Calculations on orthorhombic Y2Ni5Pt5 in Pmmm, orthorhombic with r2SCAN yield a states at the Fermi level per eV per atom of its element (Y 4d) of 0.25, a states at the Fermi level per eV per atom of its element (Ni 3d) of 0.87 and a states at the Fermi level per eV per atom of its element (Pt 5d) of 0.38.
With r2SCAN, we obtain for tetragonal BaFeZnGa2 in P4/mmm, tetragonal a states at the Fermi level per eV per atom of its element (Ba 5d) of 0.29, a states at the Fermi level per eV per atom of its element (Fe 3d) of 0.14, a states at the Fermi level per eV per atom of its element (Zn 3d) of 0.005, a states at the Fermi level per eV per atom of its element (Ga 4s) of 0.003 and a states at the Fermi level per eV per atom of its element (Ga 4p) of 0.089.
Calculations on monoclinic V6AuGa in C2/m, monoclinic with r2SCAN yield a states at the Fermi level per eV per atom of its element (V 3d) of 0.83, a states at the Fermi level per eV per atom of its element (Au 5d) of 0.13, a states at the Fermi level per eV per atom of its element (Ga 4s) of 0.014 and a states at the Fermi level per eV per atom of its element (Ga 4p) of 0.17.
With r2SCAN, we obtain for La6Sn2CO in Fm-3m a states at the Fermi level per eV per atom of its element (La 5d) of 0.69, a states at the Fermi level per eV per atom of its element (La 4f) of 0.11, a states at the Fermi level per eV per atom of its element (Sn 5s) of 0.013, a states at the Fermi level per eV per atom of its element (Sn 5p) of 0.24, a states at the Fermi level per eV per atom of its element (C 2p) of 0.060 and a states at the Fermi level per eV per atom of its element (O 2p) of 0.036.
With r2SCAN, we obtain for Y2ScIn in P4/mmm a states at the Fermi level per eV per atom of its element (Y 4d) of 0.74, a states at the Fermi level per eV per atom of its element (Sc 3d) of 1.03, a states at the Fermi level per eV per atom of its element (In 5s) of 0.004 and a states at the Fermi level per eV per atom of its element (In 5p) of 0.18.
Calculations on orthorhombic Ag3MnF8 in C222, orthorhombic with r2SCAN+U yield a states at the Fermi level per eV per atom of its element (Ag 4d) of 1.26, a states at the Fermi level per eV per atom of its element (Mn 3d) of 0.070 and a states at the Fermi level per eV per atom of its element (F 2p) of 0.22.
With r2SCAN+rVV10, we obtain for trigonal Y3Sb2As in P-3m1, trigonal a states at the Fermi level per eV per atom of its element (Y 4d) of 0.13, a states at the Fermi level per eV per atom of its element (Sb 5s) of 0.00, a states at the Fermi level per eV per atom of its element (Sb 5p) of 0.11, a states at the Fermi level per eV per atom of its element (As 4s) of 0.00 and a states at the Fermi level per eV per atom of its element (As 4p) of 0.058.
Calculations on tetragonal TaFe4Ni15 in P4/mmm, tetragonal with r2SCAN yield a states at the Fermi level per eV per atom of its element (Ta 5d) of 0.24, a states at the Fermi level per eV per atom of its element (Fe 3d) of 0.28 and a states at the Fermi level per eV per atom of its element (Ni 3d) of 0.58.